DFT results

amorphous HfO2 with 6.7 OH per nm², tetrakis(dimethylamido)hafnium adsorbed on a full inhibitor layer of CF3C2H4SH (bound by CF3C2H4SH + OH* → C3H4SF3* + H2O; 3.3 per nm²), 1.19 nm² cell / transition-state theory on r²SCAN+rVV10 (remark: not checked against measurements; one patch of a glass that a learned potential made; with estimated vibrations) / Arrhenius activation energy of molecular desorption (250 °C) 0.69 eV / log10 of the prefactor of molecular desorption in s⁻¹ (250 °C) 19.1 / log10 of the rate constant of molecular desorption in s⁻¹ (150 °C) 10.9 / log10 of the rate constant of molecular desorption in s⁻¹ (250 °C) 12.5
a-SiO2 (4.1 OH/nm²), dicobalt hexacarbonyl tert-butylacetylene adsorbed on a full inhibitor layer of (dimethylamino)trimethylsilane (bound by SiMe3(NMe2) + H* → SiC3H9* + C2H7N; 2.8 per nm²), less one molecule per cell,, 1.45 nm² cell / transition-state theory on r²SCAN+rVV10 (remark: not checked against measurements; one patch of a glass that a learned potential made; the slab has a lower form; with estimated vibrations) / Arrhenius activation energy of molecular desorption (250 °C) 0.74 eV / log10 of the prefactor of molecular desorption in s⁻¹ (250 °C) 18.9 / log10 of the rate constant of molecular desorption in s⁻¹ (150 °C) 10.1 / log10 of the rate constant of molecular desorption in s⁻¹ (250 °C) 11.8 / log10 of the rate constant of molecular desorption in s⁻¹ (350 °C) 12.9
bare W(110), AlCl3 adsorbed on a full inhibitor layer of aniline (bound by aniline → C6H6N* + ½ H2; 2.7 per nm²), less one molecule per cell,, 1.48 nm² cell / transition-state theory on optB88-vdW//r²SCAN+rVV10 (remark: not checked against measurements; with estimated vibrations) / Arrhenius activation energy of molecular desorption (250 °C) 3.00 eV / log10 of the rate constant of molecular desorption in s⁻¹ (150 °C) -19.0 / log10 of the rate constant of molecular desorption in s⁻¹ (250 °C) -12.2 / log10 of the rate constant of molecular desorption in s⁻¹ (350 °C) -7.6
clean TiN (100) facet, Mo(CO)6 adsorbed on a full inhibitor layer of trimethoxy(phenyl)silane (bound by SiPh(OMe)3 → SiC8H11O2* + CH3O*; 1.1 per nm²), 1.78 nm² cell / transition-state theory on r²SCAN+rVV10 (remark: not checked against measurements; with estimated vibrations) / Arrhenius activation energy of molecular desorption (250 °C) 1.09 eV / log10 of the prefactor of molecular desorption in s⁻¹ (250 °C) 18.9 / log10 of the rate constant of molecular desorption in s⁻¹ (150 °C) 5.9 / log10 of the rate constant of molecular desorption in s⁻¹ (250 °C) 8.4 / log10 of the rate constant of molecular desorption in s⁻¹ (350 °C) 10.1